DFT results

Calculations on Zr4SnC2Se [P-6m2, No. 187] with MACE-MPA-0 (machine-learned potential) yield a bulk modulus of 147 GPa.
Calculations on Lu4SiGe3S4 [I-42m, No. 121] with MACE-MPA-0 (machine-learned potential) yield a bulk modulus of 99 GPa.
Calculations on BiGaO2S [P4mm, No. 99] with vdW-DF2 yield a bulk modulus of 81 GPa.
With DFT-PBEsol, we obtain for Cu2MgTiS2Se2 [Fmm2, No. 42] a bulk modulus of 73 GPa.
Calculations on La3Bi2S [Immm] with PET-OMAD-S (machine-learned potential) yield a bulk modulus of 55 GPa.
Calculations on Sr2ThCu2S5 [C2/m] with MACE-MPA-0 (machine-learned potential) yield a bulk modulus of 44 GPa.
With DFT-PBEsol, we obtain for Sc3InBi2O4 [Amm2, No. 38] a bulk modulus of 70 GPa.
Calculations on ScCuAg [I4mm, No. 107] with PET-OMat-S (machine-learned potential) yield a bulk modulus of 93 GPa.
Calculations on Pt4Cu3 [R3, No. 146] with SevenNet-0 (machine-learned potential) yield a bulk modulus of 184 GPa.
With DFT-PBEsol, we obtain for Ti3Nb3W2Al4 [I4/mmm, No. 139] a bulk modulus of 162 GPa.
With PET-MAD-S 1.6 (machine-learned potential), we obtain for Cu2HgGeSe2Te2 [Fmm2, No. 42] a bulk modulus of 54 GPa.
Calculations on Cu3AsS4 [I-42m, No. 121] with MACE-MPA-0 (machine-learned potential) yield a bulk modulus of 62 GPa.
Calculations on Pb2GeSn [R-3m, No. 166] with DFT-PBEsol yield a bulk modulus of 37 GPa.
Calculations on changchengite (IrBiS) with DFT-r2SCAN yield a bulk modulus of 138 GPa.
Calculations on HgCd3S2Se2 [R3m, No. 160] with DFT-PBEsol yield a bulk modulus of 56 GPa.
With PET-OMat-S (machine-learned potential), we obtain for ScAgSiSn [Pmmm, No. 47] a bulk modulus of 76 GPa.